We ran Buckingham (force field) on trigonal titania (#154) (-1.6% biaxial strain parallel to (0001)) and found that its minimum optical phonon frequency ω_min at the Γ point (imaginary modes negative) is 50.37 cm-1.
We ran MEAM (force field) on rocksalt titanium mononitride (+1.5% biaxial strain parallel to (001)) and found that its minimum optical phonon frequency ω_min at the Γ point (imaginary modes negative) is 499.4 cm-1.
When 2H-tungsten disulphide (#194) (-2.25% uniaxial deformation along [112̄0]) is calculated with r2SCAN+D3(BJ), the minimum optical phonon frequency ω_min at the Γ point (imaginary modes negative) is 25.60 cm-1.
When a sheet of TaS2 is calculated with PET-OMat-S (machine-learned potential), the minimum optical phonon frequency ω_min at the Γ point (imaginary modes negative) is 229.9 cm-1.
We ran GGA-PBE on CuPt-ordered GaAlAs₂ (0.5 GPa) and found that its minimum optical phonon frequency ω_min at the Γ point (imaginary modes negative) is 65.77 cm-1.
When rhombohedral cesium germanium trichloride (uniaxial strain ∥ [11̄00]: +1.5%, transverse dimensions constant) is calculated with GGA-PBE, the minimum optical phonon frequency ω_min at the Γ point (imaginary modes negative) is 23.35 cm-1.
We ran PET-MAD-S 1.6 (machine-learned potential) on tetragonal Ir₂Pt₂AlAs (#99) and found that its minimum optical phonon frequency ω_min at the Γ point (imaginary modes negative) is -26.48 cm-1.
We ran r²SCAN on cubic Ta₂MoHg (#225) and found that its minimum optical phonon frequency ω_min at the Γ point (imaginary modes negative) is 119.0 cm-1.
When rhombohedral Ru₂Co₄InAl (#166) is calculated with MACE-MPA-0 (machine-learned potential), the minimum optical phonon frequency ω_min at the Γ point (imaginary modes negative) is 76.19 cm-1.
When HfTiO4 (orthorhombic, Pbcn) is measured, the refractive index is 2.08 (film, at 550 nm, as deposited, XPS Hf:Ti 0.48:0.52). We ran GGA-PBE on tetragonal hafnium titanate (#119) (+0.75% shear deformation between [110] and [001]) (remark: doubtful: the cells may differ in a second way, such as a distortion that only some of them made, so their differences needn't come from the stated change) and found that its minimum optical phonon frequency ω_min at the Γ point (imaginary modes negative) is 89.07 cm-1, its ⟨ε∞⟩ is 5.118 and its static refractive index n(0) averaged over directions is 2.262.
We ran DFT-LDA on HgZnSTe (R3m) and found that its minimum optical phonon frequency ω_min at the Γ point (imaginary modes negative) is 31.87 cm-1.
When hexagonal lithium bismuthide (#194) (+2.4% uniaxial deformation along [112̄0]) is calculated with GGA-PBEsol, the minimum optical phonon frequency ω_min at the Γ point (imaginary modes negative) is 37.01 cm-1.
When Cu6InSn (P4/mmm) is calculated with GGA-PBEsol, the minimum optical phonon frequency ω_min at the Γ point (imaginary modes negative) is 103.8 cm-1.
When CGeSi14 (P-4m2) is calculated with PET-OMat-S (machine-learned potential), the minimum optical phonon frequency ω_min at the Γ point (imaginary modes negative) is 107.7 cm-1.
We ran GGA-PBEsol on rhombohedral AuSbS₂ (#160) and found that its minimum optical phonon frequency ω_min at the Γ point (imaginary modes negative) is -30.04 cm-1.
We ran PBE+D3(BJ) on trigonal tellurium and found that its minimum optical phonon frequency ω_min at the Γ point (imaginary modes negative) is 80.88 cm-1.
We ran SevenNet-0 (machine-learned potential) on hexagonal HfNbN₂ (#187) (+2% uniaxial deformation along [112̄0]) and found that its minimum optical phonon frequency ω_min at the Γ point (imaginary modes negative) is 110.7 cm-1.
When D022 vanadium trialuminide (+1.2% biaxial strain parallel to (001)) is calculated with PET-MAD-S 1.6 (machine-learned potential), the minimum optical phonon frequency ω_min at the Γ point (imaginary modes negative) is 248.0 cm-1.
When trigonal MgZnO₂ (#156) (-1% biaxial strain parallel to (101̄0)) is calculated with GGA-PBE, the minimum optical phonon frequency ω_min at the Γ point (imaginary modes negative) is 130.2 cm-1, the ⟨ε∞⟩ is 3.756 and the static refractive index n(0) averaged over directions is 1.938.
When monoclinic Ti₂SiGe (#12) (+1% biaxial strain parallel to (001)) is calculated with GGA-PBE, the minimum optical phonon frequency ω_min at the Γ point (imaginary modes negative) is 28.73 cm-1.
When MoSiC2 (P3m1) is calculated with r²SCAN, the minimum optical phonon frequency ω_min at the Γ point (imaginary modes negative) is 93.95 cm-1.
We ran PET-OMat-S (machine-learned potential) on CoAgAl2 (P4/mmm) and found that its minimum optical phonon frequency ω_min at the Γ point (imaginary modes negative) is 81.39 cm-1.
When tetragonal hafnium germanate (#115) is calculated with GGA-PBE, the minimum optical phonon frequency ω_min at the Γ point (imaginary modes negative) is 30.68 cm-1.
We ran PET-OMAD-S (machine-learned potential) on beta-lithium aluminide (#227) and found that its minimum optical phonon frequency ω_min at the Γ point (imaginary modes negative) is 270.4 cm-1.
When InF3 (Pm-3m) (-2% biaxial strain in the (110) plane) is calculated with GGA-PBE, the minimum optical phonon frequency ω_min at the Γ point (imaginary modes negative) is 70.10 cm-1.
We ran SCC-DFTB (tight binding) on hexagonal diamond silicon (+1.2% uniaxial deformation along [11̄00]) and found that its minimum optical phonon frequency ω_min at the Γ point (imaginary modes negative) is 125.0 cm-1.
We ran GGA-PBE on tetragonal HfNbC₂ (#123) (-1.6% biaxial strain parallel to (100)) and found that its minimum optical phonon frequency ω_min at the Γ point (imaginary modes negative) is 190.6 cm-1.
When tetragonal MoAl₂ (#139) is calculated with r²SCAN, the minimum optical phonon frequency ω_min at the Γ point (imaginary modes negative) is 251.0 cm-1.
We ran PET-OMat-S (machine-learned potential) on Ga3Al3N4As2 (Cm) and found that its minimum optical phonon frequency ω_min at the Γ point (imaginary modes negative) is 47.55 cm-1.
We ran PET-OMat-S (machine-learned potential) on Cd2SeTe (P-4m2) and found that its minimum optical phonon frequency ω_min at the Γ point (imaginary modes negative) is 39.15 cm-1.
When half-Heusler TaFeSb is calculated with GGA-PBEsol, the minimum optical phonon frequency ω_min at the Γ point (imaginary modes negative) is 184.1 cm-1, the ⟨ε∞⟩ is 20.99, the static refractive index n(0) averaged over directions is 4.582 and the birefringence Δn (ne − no) is 0.000.
We ran DFT-LDA on 3C-barium ruthenate (4 GPa) and found that its minimum optical phonon frequency ω_min at the Γ point (imaginary modes negative) is 158.8 cm-1.